Relaxed structures from a DFT study of the reaction O-H* + Zr(MeCp)2Me(OMe) → O-Zr(MeCp)2(OMe)* + CH4 (first ligand exchange) on hydroxylated α-Al2O3(0001), with 15.3 bridging OH per nm²

They can include metastable forms, forms that only their symmetry keeps from distorting, and reference structures, such as a clean host or a free molecule. Many lattices were held, and may come from another functional. Learned potentials proposed many of the starting structures, and made any amorphous part.

A free molecule (14 C, 20 H, 1 O and 1 Zr atoms), relaxed in r2SCAN+rVV10:
36
pbc="F F F"
Zr 0.276 -0.24 -0.098
C -1.042 -1.466 -1.868
C -1.588 -1.945 -0.65
C -2.977 -1.722 -0.154
C -0.571 -2.668 0.006
C 0.585 -2.682 -0.821
C 0.288 -1.954 -1.986
H -1.574 -0.877 -2.604
H -2.998 -1.641 0.934
H -3.628 -2.555 -0.441
H -3.406 -0.808 -0.57
H -0.656 -3.124 0.983
H 1.526 -3.157 -0.584
H 0.957 -1.775 -2.816
C 0.379 2.135 -0.998
C 1.308 2.111 0.07
C 1.209 2.873 1.351
C 2.353 1.232 -0.307
C 2.074 0.724 -1.596
C 0.845 1.281 -2.025
H -0.547 2.697 -1.01
H 1.954 3.675 1.385
H 1.381 2.23 2.219
H 0.224 3.329 1.461
H 3.217 0.99 0.296
H 2.69 0.03 -2.152
H 0.353 1.092 -2.969
C 1.693 -0.993 1.53
H 1.963 -0.173 2.206
H 1.187 -1.762 2.124
H 2.627 -1.428 1.155
C -2.048 1.343 1.601
O -1.131 0.448 1.062
H -1.82 1.534 2.657
H -3.07 0.943 1.541
H -2.031 2.306 1.07

A slab (49 Al, 14 C, 41 H, 85 O and 1 Zr atoms), relaxed in r2SCAN+rVV10 with the first 35 atoms held:
190
Lattice="12.5758 0 0 -6.2879 10.891 0 0 0 27.5" pbc="T T F"
Al 0.001 0 6
Al 8.085 1.556 6
Al 3.594 3.112 6
Al -0.897 4.668 6
Al 7.187 6.224 6
Al 2.696 7.78 6
Al -1.796 9.335 6
O 11.002 0.59 6.137
O 1.299 1.069 6.137
O 3.871 1.453 6.137
O 6.511 2.146 6.137
O 9.383 2.625 6.137
O -0.621 3.009 6.137
O 2.019 3.702 6.137
O 4.892 4.181 6.137
O 7.464 4.565 6.137
O -2.472 5.258 6.137
O 0.401 5.737 6.137
O 2.972 6.121 6.137
O 5.612 6.814 6.137
O -4.091 7.293 6.137
O -1.519 7.677 6.137
O 1.121 8.369 6.137
O 3.994 8.848 6.137
O 6.565 9.233 6.137
O -3.37 9.925 6.137
O -0.498 10.404 6.137
O 2.074 10.789 6.137
Al 5.391 1.038 7.002
Al 0.899 2.594 7.002
Al 8.984 4.149 7.002
Al 4.492 5.705 7.002
Al 0.001 7.261 7.002
Al -4.491 8.817 7.002
Al 3.594 10.373 7.002
Al 2.695 0.518 7.28
Al 10.779 2.073 7.28
Al 6.29 3.63 7.279
Al 1.797 5.188 7.275
Al -2.697 6.742 7.278
Al 5.393 8.299 7.28
Al 0.9 9.857 7.28
O 4.278 0.067 8.283
O 6.787 0.556 8.28
O 9.601 0.93 8.281
O -0.215 1.623 8.283
O 2.294 2.116 8.275
O 5.107 2.487 8.276
O 7.869 3.174 8.28
O 10.381 3.664 8.274
O 0.611 4.046 8.278
O 3.377 4.737 8.274
O 5.89 5.225 8.273
O 8.7 5.595 8.275
O -1.115 6.293 8.275
O 1.399 6.785 8.28
O 4.208 7.155 8.273
O 6.973 7.848 8.273
O -3.091 8.339 8.276
O -0.283 8.712 8.283
O 2.478 9.402 8.281
O 4.993 9.898 8.284
O -4.772 10.268 8.277
Al 3.597 3.111 9.136
Al -0.91 4.664 9.139
Al 2.701 7.786 9.147
Al 0.008 0 9.161
Al 8.086 1.552 9.158
Al 7.192 6.223 9.152
Al -1.802 9.336 9.155
Al 5.388 1.034 9.617
Al 0.892 2.584 9.604
Al 8.97 4.139 9.615
Al 4.51 5.704 9.596
Al -0.012 7.277 9.595
Al -4.491 8.818 9.608
Al 3.603 10.38 9.617
O 2.205 3.615 10.442
O -2.285 5.139 10.446
O 0.208 5.647 10.45
O 5.806 6.706 10.438
O 8.294 7.181 10.448
O 8.364 0.117 10.46
O 11.193 0.485 10.488
O 1.107 0.96 10.467
O 3.854 1.675 10.454
O 6.692 2.026 10.467
O 9.199 2.513 10.467
O -0.607 3.233 10.48
O 4.693 4.075 10.458
O 7.45 4.781 10.46
O 2.982 6.348 10.451
O -1.525 7.9 10.467
O 1.307 8.239 10.485
O 3.816 8.735 10.456
O 6.571 9.458 10.462
O -3.184 9.816 10.464
O -0.677 10.286 10.478
Al 1.799 5.222 11.271
Al 2.688 0.522 11.41
Al 10.772 2.071 11.426
Al 6.284 3.62 11.428
Al -2.728 6.727 11.373
Al 5.417 8.289 11.387
Al 0.922 9.849 11.381
Al 12.557 0.001 11.738
Al 8.051 1.573 11.728
Al 3.6 3.119 11.69
Al -0.909 4.693 11.701
Al 7.143 6.217 11.724
Al 2.738 7.796 11.728
Al -1.821 9.356 11.72
O 2.383 2.071 12.525
H 0.977 3.363 12.515
O 8.689 5.756 12.546
O 4.26 7.29 12.524
O 6.93 0.41 12.601
O 9.576 1.102 12.581
O 5.097 2.656 12.555
O 7.655 3.089 12.617
O -2 3.555 12.587
O 0.702 4.301 12.582
O 3.169 4.682 12.634
O 5.983 5.112 12.56
H 3.975 5.251 12.647
O -1.361 6.201 12.582
O 6.776 7.752 12.611
O -2.959 8.223 12.585
H 7.543 8.35 12.639
O -0.273 8.805 12.61
O 2.27 9.297 12.61
O 5.13 9.748 12.582
O -4.762 10.455 12.578
O -2.227 10.876 12.621
H 4.781 0.638 12.685
O -0.488 1.463 12.681
H 8.385 3.729 12.659
O 1.622 6.624 12.666
H -0.803 6.98 12.68
H 3.018 9.917 12.683
H 0.844 7.193 12.783
H 0.127 1.955 13.231
H 7.311 0.177 13.453
H 9.75 1.349 13.492
H 2.406 2.084 13.495
H 5.206 2.869 13.501
H -1.731 3.423 13.506
H 6.09 4.941 13.512
H 8.8 5.978 13.473
H 4.442 7.359 13.463
H -2.699 7.981 13.477
H -0.15 9.184 13.487
H 5.429 9.477 13.454
H -4.551 10.642 13.494
H -2.091 4.956 14.496
Zr 1.838 5.004 14.507
O 1.465 3.047 14.873
H 3.237 7.519 14.882
H 8.185 4.749 14.968
H -0.276 6.755 15.18
H 6.547 2.541 15.281
C -1.378 4.834 15.298
H 1.571 7.774 15.326
C 2.399 7.059 15.422
H 1.977 1.155 15.525
C 5.822 3.326 15.472
C -0.299 5.734 15.547
H 7.551 6.342 15.457
H 3.933 2.222 15.565
C 4.456 3.168 15.595
C 6.145 4.717 15.637
H 9.373 2.841 15.685
C 7.535 5.269 15.679
C 3.854 4.469 15.788
C 1.426 2.051 15.861
C 4.963 5.398 15.851
H 10.728 1.745 16.001
H 0.392 1.755 16.066
H 4.883 6.453 16.077
C 10.244 2.677 16.33
C -1.405 3.852 16.286
H 3.036 4.572 16.522
H 2.689 7.04 16.477
H 7.998 5.133 16.663
H 1.878 2.383 16.802
C 0.312 5.299 16.772
C -0.359 4.146 17.195
H 9.868 2.49 17.341
H 1.047 5.847 17.345
H -0.11 3.56 18.073

A slab (49 Al, 14 C, 41 H, 85 O and 1 Zr atoms), relaxed in r2SCAN+rVV10 with the first 35 atoms held:
190
Lattice="12.5758 0 0 -6.2879 10.891 0 0 0 27.5" pbc="T T F"
Al 0.001 0 6
Al 8.085 1.556 6
Al 3.594 3.112 6
Al -0.897 4.668 6
Al 7.187 6.224 6
Al 2.696 7.78 6
Al -1.796 9.335 6
O 11.002 0.59 6.137
O 1.299 1.069 6.137
O 3.871 1.453 6.137
O 6.511 2.146 6.137
O 9.383 2.625 6.137
O -0.621 3.009 6.137
O 2.019 3.702 6.137
O 4.892 4.181 6.137
O 7.464 4.565 6.137
O -2.472 5.258 6.137
O 0.401 5.737 6.137
O 2.972 6.121 6.137
O 5.612 6.814 6.137
O -4.091 7.293 6.137
O -1.519 7.677 6.137
O 1.121 8.369 6.137
O 3.994 8.848 6.137
O 6.565 9.233 6.137
O -3.37 9.925 6.137
O -0.498 10.404 6.137
O 2.074 10.789 6.137
Al 5.391 1.038 7.002
Al 0.899 2.594 7.002
Al 8.984 4.149 7.002
Al 4.492 5.705 7.002
Al 0.001 7.261 7.002
Al -4.491 8.817 7.002
Al 3.594 10.373 7.002
Al 2.696 0.517 7.279
Al 10.779 2.073 7.28
Al 6.291 3.631 7.279
Al 1.797 5.188 7.276
Al -2.696 6.743 7.28
Al 5.392 8.299 7.281
Al 0.899 9.856 7.279
O 4.276 0.067 8.276
O 6.788 0.559 8.275
O 9.601 0.931 8.281
O -0.216 1.622 8.282
O 2.292 2.119 8.278
O 5.108 2.491 8.274
O 7.871 3.178 8.279
O 10.382 3.667 8.275
O 0.615 4.043 8.28
O 3.376 4.734 8.278
O 5.888 5.225 8.279
O 8.7 5.597 8.278
O -1.112 6.289 8.279
O 1.398 6.781 8.278
O 4.207 7.155 8.275
O 6.972 7.844 8.278
O -3.093 8.337 8.275
O -0.285 8.711 8.276
O 2.479 9.405 8.274
O 4.992 9.897 8.282
O -4.774 10.266 8.275
Al 3.599 3.111 9.137
Al -0.904 4.663 9.141
Al 2.697 7.788 9.141
Al 8.086 1.555 9.155
Al 7.19 6.222 9.159
Al -1.798 9.336 9.152
Al -6.283 10.887 9.156
Al 5.392 1.038 9.608
Al 0.892 2.585 9.6
Al 8.974 4.145 9.614
Al 4.502 5.707 9.603
Al -0.008 7.27 9.603
Al -4.494 8.811 9.61
Al 3.595 10.379 9.616
O 3.857 1.678 10.436
O 8.359 0.119 10.461
O 11.193 0.482 10.489
O 1.109 0.954 10.454
O 6.696 2.036 10.458
O 9.201 2.514 10.462
O -0.613 3.228 10.476
O 2.201 3.607 10.475
O 4.688 4.081 10.471
O 7.456 4.786 10.468
O -2.286 5.145 10.455
O 0.214 5.626 10.461
O 2.976 6.34 10.455
O 5.801 6.702 10.454
O 8.299 7.183 10.465
O -1.522 7.901 10.46
O 1.306 8.259 10.451
O 3.805 8.739 10.455
O 6.562 9.451 10.461
O -3.186 9.81 10.459
O -0.687 10.298 10.461
Al 1.803 5.221 11.32
Al 2.692 0.516 11.374
Al 10.768 2.064 11.418
Al 6.291 3.627 11.424
Al -2.696 6.742 11.391
Al 5.391 8.281 11.389
Al 0.896 9.853 11.389
Al 8.053 1.575 11.721
Al 3.609 3.11 11.692
Al -0.927 4.684 11.699
Al 7.159 6.225 11.734
Al 2.672 7.803 11.706
Al -1.821 9.362 11.722
Al 6.273 10.885 11.729
H 0.85 3.238 12.411
O 2.416 2.037 12.532
O 5.114 2.656 12.535
O 4.204 7.303 12.54
O 6.925 0.44 12.597
O 9.578 1.099 12.581
O -0.441 1.493 12.626
O 7.666 3.096 12.616
O -2.025 3.544 12.576
H 8.404 3.728 12.643
O 0.67 4.185 12.612
O 6 5.115 12.578
O 8.712 5.768 12.57
O -1.299 6.201 12.596
O 1.524 6.642 12.555
H -0.557 6.831 12.62
O 6.761 7.751 12.624
O -2.937 8.22 12.609
H 7.519 8.361 12.647
O -0.283 8.879 12.569
O 2.258 9.305 12.622
O 5.137 9.749 12.599
O -4.756 10.438 12.558
O -2.239 10.889 12.61
H 4.792 0.627 12.661
O 3.13 4.616 12.722
H 3.011 9.921 12.673
H 3.893 5.232 12.795
H 7.294 0.181 13.446
H 0.001 1.839 13.412
H -2.559 7.943 13.449
H 5.488 9.464 13.447
H 9.724 1.362 13.492
H 2.6 1.823 13.454
H 5.24 2.748 13.496
H -1.757 3.401 13.492
H 6.136 4.891 13.508
H 8.814 6.03 13.488
H 1.785 6.649 13.502
H 4.348 7.522 13.462
H -0.121 9.151 13.474
H -4.52 10.588 13.473
H -2.064 4.845 14.541
Zr 1.715 4.414 14.576
O 1.243 2.517 14.944
H 7.97 4.406 14.896
H 3.449 6.821 14.976
H 1.807 7.446 15.147
H 6.426 1.953 15.23
C -1.377 4.595 15.337
C 2.437 6.555 15.294
H -0.136 6.433 15.383
H 1.687 0.569 15.459
H 3.821 1.579 15.499
H 9.281 2.638 15.484
C 5.693 2.717 15.472
C 4.331 2.531 15.588
H 10.597 1.481 15.742
C 5.998 4.103 15.717
C -0.256 5.401 15.69
C 7.365 4.711 15.758
H 7.309 5.805 15.773
C 1.202 1.468 15.871
C 3.707 3.815 15.855
C 4.81 4.747 15.978
H 0.166 1.215 16.121
C 10.123 2.391 16.14
C -1.487 3.531 16.237
H 4.726 5.785 16.268
H 2.5 6.438 16.382
H 2.901 3.857 16.608
H 7.922 4.402 16.65
H 1.724 1.729 16.799
C 0.304 4.819 16.876
H 9.705 2.119 17.115
C -0.454 3.682 17.191
H 1.066 5.261 17.504
H -0.263 3.009 18.019

A slab (49 Al, 14 C, 41 H, 85 O and 1 Zr atoms), relaxed in r2SCAN+rVV10 with the first 35 atoms held:
190
Lattice="12.5758 0 0 -6.2879 10.891 0 0 0 27.5" pbc="T T F"
Al 0.001 0 6
Al 8.085 1.556 6
Al 3.594 3.112 6
Al -0.897 4.668 6
Al 7.187 6.224 6
Al 2.696 7.78 6
Al -1.796 9.335 6
O 11.002 0.59 6.137
O 1.299 1.069 6.137
O 3.871 1.453 6.137
O 6.511 2.146 6.137
O 9.383 2.625 6.137
O -0.621 3.009 6.137
O 2.019 3.702 6.137
O 4.892 4.181 6.137
O 7.464 4.565 6.137
O -2.472 5.258 6.137
O 0.401 5.737 6.137
O 2.972 6.121 6.137
O 5.612 6.814 6.137
O -4.091 7.293 6.137
O -1.519 7.677 6.137
O 1.121 8.369 6.137
O 3.994 8.848 6.137
O 6.565 9.233 6.137
O -3.37 9.925 6.137
O -0.498 10.404 6.137
O 2.074 10.789 6.137
Al 5.391 1.038 7.002
Al 0.899 2.594 7.002
Al 8.984 4.149 7.002
Al 4.492 5.705 7.002
Al 0.001 7.261 7.002
Al -4.491 8.817 7.002
Al 3.594 10.373 7.002
Al 2.695 0.517 7.279
Al 10.778 2.073 7.28
Al 6.291 3.63 7.277
Al 1.797 5.191 7.278
Al -2.695 6.743 7.277
Al 5.389 8.298 7.279
Al 0.9 9.855 7.282
O 4.274 0.07 8.282
O 6.786 0.559 8.278
O 9.598 0.93 8.278
O -0.215 1.624 8.283
O 2.294 2.119 8.283
O 5.105 2.486 8.279
O 7.872 3.174 8.279
O 10.386 3.665 8.278
O 0.614 4.044 8.281
O 3.376 4.734 8.273
O 5.89 5.221 8.27
O 8.704 5.595 8.273
O -1.114 6.292 8.278
O 1.398 6.785 8.283
O 4.208 7.156 8.273
O 6.976 7.845 8.271
O -3.092 8.341 8.274
O -0.282 8.714 8.279
O 2.478 9.401 8.284
O 4.99 9.893 8.277
O -4.775 10.269 8.277
Al 3.597 3.118 9.138
Al -0.902 4.67 9.144
Al 7.192 6.219 9.142
Al 6.286 10.888 9.148
Al 8.086 1.55 9.154
Al 2.701 7.783 9.174
Al -1.797 9.336 9.152
Al 5.386 1.038 9.612
Al 0.899 2.591 9.605
Al 8.979 4.141 9.61
Al 4.503 5.708 9.595
Al -0.002 7.275 9.605
Al -4.494 8.812 9.604
Al 3.587 10.364 9.614
O 2.988 6.345 10.447
O 5.81 6.704 10.427
O 8.308 7.178 10.449
O 8.359 0.12 10.464
O 11.184 0.473 10.466
O 1.103 0.96 10.469
O 3.849 1.678 10.467
O 6.691 2.033 10.465
O 9.205 2.515 10.467
O -0.598 3.226 10.492
O 2.196 3.618 10.474
O 4.692 4.07 10.453
O 7.461 4.781 10.451
O -2.28 5.129 10.458
O 0.213 5.632 10.456
O -1.523 7.906 10.457
O 1.304 8.246 10.487
O 3.796 8.735 10.473
O 6.558 9.449 10.451
O -3.191 9.814 10.461
O -0.687 10.301 10.466
Al 1.807 5.256 11.324
Al 2.679 0.508 11.391
Al 10.785 2.063 11.4
Al 6.288 3.625 11.401
Al -2.693 6.735 11.374
Al 5.382 8.272 11.376
Al 0.906 9.851 11.395
Al 8.065 1.58 11.724
Al 3.584 3.116 11.688
Al -0.897 4.675 11.711
Al 7.165 6.228 11.701
Al -1.821 9.368 11.719
Al 6.242 10.857 11.713
Al 2.664 7.769 11.796
O 5.993 5.123 12.523
H -0.547 6.832 12.535
O 4.251 7.309 12.545
O 4.037 0.003 12.619
O 6.937 0.444 12.602
O 9.607 1.11 12.569
O 2.347 2.069 12.563
O 5.091 2.656 12.573
O 7.651 3.096 12.617
O -1.985 3.544 12.622
H 4.02 5.223 12.613
O 8.709 5.758 12.555
O -1.3 6.214 12.558
O 6.776 7.761 12.582
O -2.951 8.225 12.59
H 7.53 8.375 12.591
O -0.283 8.889 12.573
O 2.266 9.319 12.646
O 5.118 9.746 12.589
O -4.775 10.439 12.556
H 4.774 0.638 12.675
O -0.435 1.472 12.656
H 0.432 1.897 12.699
H 8.374 3.744 12.669
O 0.685 4.343 12.679
O 3.22 4.648 12.654
O 1.651 6.579 12.675
H 3.038 9.914 12.658
H 1.018 3.433 12.763
H 7.312 0.185 13.449
H 5.439 9.447 13.444
H 9.763 1.335 13.487
H 2.548 2.008 13.506
H 5.224 2.992 13.467
H -1.607 3.271 13.463
H 6.137 4.956 13.47
H 8.812 6.007 13.476
H 4.524 7.305 13.47
H -2.626 7.971 13.458
H -0.13 9.182 13.473
H -4.567 10.588 13.479
H -0.669 7.26 14.345
Zr 1.909 5.417 14.383
H 7.753 7.44 14.738
H -1.912 5.019 14.845
H 11.42 0.681 14.907
O 1.809 3.467 14.921
C -0.012 6.936 15.129
H 1.606 8.473 15.117
H 3.856 10.38 15.249
H 4.793 3.205 15.437
H 7.251 4.24 15.367
C 5.048 4.26 15.445
C 6.322 4.797 15.459
C 1.176 7.576 15.548
C 4.088 5.327 15.604
C 6.224 6.219 15.645
C 10.741 0.299 15.672
H -1.006 3.76 15.709
C 7.384 7.158 15.732
H 1.905 1.587 15.756
C -1.34 4.803 15.751
C 4.885 6.534 15.767
C -0.189 5.749 15.874
H 10.078 1.096 16.015
C 1.758 2.641 16.044
H 4.498 7.524 15.989
H 7.102 8.085 16.239
H 3.318 5.11 16.35
H 8.212 6.711 16.293
H 5.024 10.818 16.524
H 0.785 2.7 16.554
H -2.013 4.889 16.611
C 1.721 6.799 16.592
H 2.537 2.891 16.78
C 0.896 5.67 16.784
H 2.627 7.015 17.139
H 1.063 4.879 17.503

A slab (49 Al, 14 C, 41 H, 85 O and 1 Zr atoms), relaxed in r2SCAN+rVV10 with the first 35 atoms held:
190
Lattice="12.5758 0 0 -6.2879 10.891 0 0 0 27.5" pbc="T T F"
Al 0.001 0 6
Al 8.085 1.556 6
Al 3.594 3.112 6
Al -0.897 4.668 6
Al 7.187 6.224 6
Al 2.696 7.78 6
Al -1.796 9.335 6
O 11.002 0.59 6.137
O 1.299 1.069 6.137
O 3.871 1.453 6.137
O 6.511 2.146 6.137
O 9.383 2.625 6.137
O -0.621 3.009 6.137
O 2.019 3.702 6.137
O 4.892 4.181 6.137
O 7.464 4.565 6.137
O -2.472 5.258 6.137
O 0.401 5.737 6.137
O 2.972 6.121 6.137
O 5.612 6.814 6.137
O -4.091 7.293 6.137
O -1.519 7.677 6.137
O 1.121 8.369 6.137
O 3.994 8.848 6.137
O 6.565 9.233 6.137
O -3.37 9.925 6.137
O -0.498 10.404 6.137
O 2.074 10.789 6.137
Al 5.391 1.038 7.002
Al 0.899 2.594 7.002
Al 8.984 4.149 7.002
Al 4.492 5.705 7.002
Al 0.001 7.261 7.002
Al -4.491 8.817 7.002
Al 3.594 10.373 7.002
Al 2.695 0.519 7.278
Al 10.78 2.075 7.279
Al 6.289 3.631 7.278
Al 1.797 5.187 7.28
Al -2.694 6.742 7.279
Al 5.39 8.298 7.279
Al 0.899 9.854 7.279
O 4.277 0.066 8.277
O 6.789 0.559 8.276
O 9.599 0.931 8.278
O -0.217 1.622 8.279
O 2.295 2.114 8.274
O 5.108 2.488 8.276
O 7.869 3.178 8.279
O 10.381 3.671 8.278
O 0.614 4.043 8.276
O 3.378 4.735 8.278
O 5.889 5.227 8.276
O 8.7 5.599 8.278
O -1.114 6.29 8.279
O 1.398 6.783 8.278
O 4.209 7.155 8.279
O 6.97 7.845 8.28
O -3.093 8.337 8.277
O -0.281 8.711 8.277
O 2.479 9.401 8.281
O 4.991 9.894 8.279
O -4.774 10.266 8.277
Al 8.087 1.554 9.149
Al 3.593 3.11 9.146
Al -1.794 9.335 9.146
Al 0.003 -0.001 9.151
Al -0.896 4.667 9.151
Al 7.187 6.221 9.15
Al 2.696 7.778 9.154
Al 5.388 1.04 9.605
Al 0.896 2.593 9.607
Al 8.98 4.15 9.607
Al 4.486 5.705 9.607
Al -0.001 7.26 9.608
Al -4.494 8.818 9.606
Al 3.592 10.372 9.608
O 8.363 0.122 10.463
O 11.185 0.477 10.47
O 1.107 0.959 10.457
O 3.868 1.677 10.45
O 6.697 2.032 10.464
O 9.197 2.52 10.463
O -0.619 3.232 10.466
O 2.201 3.595 10.456
O 4.707 4.075 10.46
O 7.462 4.788 10.462
O -2.289 5.143 10.465
O 0.21 5.628 10.461
O 2.969 6.345 10.462
O 5.797 6.698 10.467
O 8.297 7.187 10.462
O -1.517 7.903 10.463
O 1.302 8.258 10.471
O 3.805 8.743 10.466
O 6.563 9.455 10.461
O -3.185 9.813 10.459
O -0.683 10.302 10.46
Al 2.694 0.518 11.383
Al 10.782 2.073 11.384
Al 6.288 3.627 11.382
Al 1.792 5.182 11.395
Al -2.695 6.74 11.38
Al 5.392 8.296 11.381
Al 0.901 9.852 11.382
Al 12.555 0.02 11.722
Al 8.065 1.577 11.715
Al 3.57 3.129 11.706
Al -0.918 4.685 11.72
Al 7.163 6.242 11.719
Al 2.675 7.79 11.724
Al -1.822 9.359 11.708
O 6.955 0.44 12.619
H 4.795 0.623 12.649
O 9.605 1.104 12.571
O -0.417 1.545 12.629
O 2.426 1.999 12.552
H 0.34 2.159 12.637
O 5.112 2.648 12.553
O 7.663 3.098 12.623
O -2.042 3.552 12.611
H 8.416 3.716 12.64
O 0.612 4.234 12.599
O 3.175 4.65 12.612
O 6.047 5.104 12.618
H 3.916 5.281 12.618
O 8.705 5.767 12.566
O -1.326 6.211 12.618
O 1.544 6.665 12.591
H -0.566 6.819 12.625
O 4.223 7.319 12.562
O 6.765 7.764 12.625
O -2.941 8.222 12.604
H 7.52 8.379 12.643
O -0.288 8.907 12.589
O 2.275 9.316 12.63
O 5.146 9.775 12.613
H 3.035 9.926 12.649
O -4.769 10.432 12.565
O -2.227 10.875 12.62
H 7.406 0.145 13.416
H 2.712 1.804 13.45
H -1.611 3.262 13.421
H 6.482 4.795 13.419
H -2.522 7.932 13.419
H -0.197 9.338 13.442
H 5.568 9.476 13.424
H 9.757 1.417 13.464
H 5.276 2.876 13.468
H 0.748 4.573 13.492
H 8.864 6.048 13.468
H 1.806 6.371 13.473
H 4.388 7.601 13.463
H -4.573 10.691 13.466
H 0.253 7.506 14.517
H 3.271 3.269 14.705
H 4.543 5.586 14.829
H 2.77 7.902 14.926
H 1.738 2.463 15.115
O 1.099 5.845 15.39
H -0.882 6.464 15.388
C 0.136 6.876 15.403
H -0.712 2.591 15.465
C 2.656 2.9 15.531
H -1.28 4.27 15.472
H 4.17 8.672 15.674
C 4.337 5.672 15.891
C 3.29 8.049 15.875
H 3.198 2.118 16.073
C -1.114 3.388 16.099
H 0.246 7.505 16.298
H 10.483 3.06 16.465
C 3.702 6.768 16.519
H 2.631 8.628 16.527
H 5.122 3.748 16.702
Zr 2.089 4.747 16.725
C 4.634 4.696 16.878
C -0.192 3.691 17.235
H 0.99 1.817 17.424
C 0.786 2.819 17.775
H -0.737 5.774 17.799
C 3.556 6.438 17.889
C -0.125 4.899 17.973
C 4.157 5.168 18.116
H 3.116 7.079 18.643
C 1.458 3.486 18.825
C 0.893 4.78 18.946
H 4.229 4.661 19.068
H 2.255 3.078 19.431
H 1.178 5.536 19.664

A slab (49 Al, 14 C, 41 H, 85 O and 1 Zr atoms), relaxed in r2SCAN+rVV10 with the first 35 atoms held:
190
Lattice="12.5758 0 0 -6.2879 10.891 0 0 0 27.5" pbc="T T F"
Al 0.001 0 6
Al 8.085 1.556 6
Al 3.594 3.112 6
Al -0.897 4.668 6
Al 7.187 6.224 6
Al 2.696 7.78 6
Al -1.796 9.335 6
O 11.002 0.59 6.137
O 1.299 1.069 6.137
O 3.871 1.453 6.137
O 6.511 2.146 6.137
O 9.383 2.625 6.137
O -0.621 3.009 6.137
O 2.019 3.702 6.137
O 4.892 4.181 6.137
O 7.464 4.565 6.137
O -2.472 5.258 6.137
O 0.401 5.737 6.137
O 2.972 6.121 6.137
O 5.612 6.814 6.137
O -4.091 7.293 6.137
O -1.519 7.677 6.137
O 1.121 8.369 6.137
O 3.994 8.848 6.137
O 6.565 9.233 6.137
O -3.37 9.925 6.137
O -0.498 10.404 6.137
O 2.074 10.789 6.137
Al 5.391 1.038 7.002
Al 0.899 2.594 7.002
Al 8.984 4.149 7.002
Al 4.492 5.705 7.002
Al 0.001 7.261 7.002
Al -4.491 8.817 7.002
Al 3.594 10.373 7.002
Al 2.695 0.519 7.279
Al 10.78 2.075 7.279
Al 6.288 3.631 7.279
Al 1.798 5.187 7.28
Al -2.694 6.742 7.279
Al 5.39 8.298 7.279
Al 0.899 9.854 7.279
O 4.276 0.067 8.279
O 6.788 0.559 8.277
O 9.599 0.931 8.278
O -0.216 1.622 8.28
O 2.296 2.115 8.278
O 5.107 2.487 8.278
O 7.869 3.178 8.279
O 10.381 3.67 8.277
O 0.616 4.043 8.277
O 3.377 4.733 8.279
O 5.889 5.225 8.275
O 8.7 5.599 8.277
O -1.115 6.29 8.279
O 1.396 6.783 8.276
O 4.208 7.155 8.277
O 6.972 7.847 8.278
O -3.093 8.339 8.277
O -0.282 8.712 8.277
O 2.479 9.401 8.279
O 4.991 9.894 8.277
O -4.773 10.267 8.278
Al 8.086 1.554 9.149
Al -0.896 4.667 9.148
Al 7.186 6.222 9.147
Al -1.794 9.334 9.148
Al 3.595 3.111 9.15
Al 2.695 7.777 9.152
Al -6.286 10.889 9.152
Al 5.388 1.039 9.607
Al 0.897 2.593 9.607
Al 8.98 4.15 9.606
Al 4.486 5.707 9.608
Al 0 7.261 9.608
Al -4.493 8.818 9.606
Al 3.59 10.371 9.608
O 8.36 0.12 10.463
O 11.187 0.477 10.466
O 1.11 0.964 10.464
O 3.869 1.678 10.461
O 6.696 2.033 10.465
O 9.195 2.518 10.46
O -0.62 3.232 10.461
O 2.2 3.587 10.47
O 4.705 4.076 10.462
O 7.464 4.788 10.461
O -2.289 5.143 10.465
O 0.211 5.629 10.46
O 2.961 6.341 10.453
O 5.804 6.7 10.454
O 8.3 7.187 10.46
O -1.519 7.902 10.46
O 1.304 8.258 10.469
O 3.803 8.741 10.461
O 6.565 9.457 10.46
O -3.185 9.815 10.463
O -0.684 10.301 10.464
Al 2.694 0.518 11.382
Al 10.78 2.071 11.377
Al 6.289 3.629 11.381
Al 1.794 5.184 11.395
Al -2.693 6.741 11.379
Al 5.392 8.297 11.382
Al 0.901 9.85 11.387
Al 12.553 0.019 11.723
Al 8.063 1.576 11.716
Al 3.57 3.132 11.717
Al -0.916 4.683 11.712
Al 7.165 6.244 11.712
Al 2.678 7.793 11.723
Al -1.82 9.356 11.712
O 4.233 7.315 12.519
O 6.943 0.441 12.611
H 4.821 0.602 12.645
O 9.604 1.101 12.564
O -0.422 1.544 12.628
O 2.451 1.995 12.608
O 5.114 2.654 12.562
O 7.661 3.097 12.625
O -2.043 3.548 12.6
H 8.416 3.712 12.648
O 0.615 4.232 12.593
O 3.173 4.653 12.62
O 6.042 5.111 12.607
H 3.922 5.275 12.622
O 8.706 5.771 12.571
O -1.318 6.213 12.614
O 1.542 6.671 12.597
H -0.553 6.818 12.624
O 6.766 7.764 12.621
O -2.945 8.223 12.6
H 7.519 8.382 12.642
O -0.283 8.888 12.574
O 2.273 9.314 12.636
O 5.137 9.778 12.599
O -4.767 10.435 12.564
O -2.22 10.875 12.629
H 0.332 2.161 12.652
H 3.036 9.921 12.652
H 7.359 0.159 13.432
H 2.864 1.699 13.424
H -1.613 3.237 13.401
H 6.453 4.824 13.427
H -2.543 7.948 13.429
H 5.499 9.466 13.433
H 9.769 1.38 13.466
H 5.288 2.925 13.464
H 0.742 4.587 13.48
H 8.844 6.086 13.465
H 1.855 6.402 13.466
H 4.425 7.383 13.456
H -0.161 9.213 13.468
H -4.603 10.703 13.469
H -1.415 4.94 14.681
H -1.084 7.33 14.837
H 3.175 7.525 14.897
H 3.78 5.84 14.97
H 2.147 3.266 15.071
H -0.548 3.52 15.342
H 1.344 8.938 15.281
H 3.83 3.05 15.539
C -0.769 4.59 15.494
O 0.422 5.338 15.515
H -1.777 8.824 15.508
C 3.458 6.704 15.566
C -1.351 7.847 15.765
C 2.801 2.955 15.893
H 2.61 1.895 16.093
H 4.313 7.045 16.161
H -2.131 7.266 16.263
C 1.075 8.595 16.275
H -1.318 4.686 16.441
C -0.158 8.015 16.646
Zr 1.646 6.153 16.838
C 2.591 3.777 17.124
H 4.53 4.839 17.344
C 1.926 8.619 17.413
H 2.936 9.004 17.438
H 0.495 3.301 17.708
C 3.528 4.664 17.71
C 1.408 3.85 17.901
C -0.044 7.622 18.003
C 1.233 8.027 18.484
H -0.825 7.148 18.586
C 2.929 5.286 18.829
C 1.61 4.781 18.946
H 3.398 6.009 19.482
H 1.602 7.894 19.491
H 0.888 5.05 19.706
